{"formula": "amorphous InGaZnO4", "case": "O atom (bonded to 1 Ga and 3 Zn; 3.52 Å from the defect) at interstitial H (charge -1; as H on metal; nearest metals Zn at 1.7 Å, In at 1.9 Å, Zn at 2.4 Å, In at 3.1 Å and Ga at 3.5 Å)", "xc": "DFT-r2SCAN", "remark": "not checked against measurements; a learned potential made the glass; usually not the lowest form at this charge; without the cell's charged background, about 0.2 eV higher per unit of positive charge; with the core hole its sign may differ", "O 1s binding energy shift in the initial-state approximation, relative to the O mean in the pristine film [eV]": 0.74, "initial-state chemical shift of the O 1s XPS binding energy from the same atom's defect-free value [eV]": -0.04}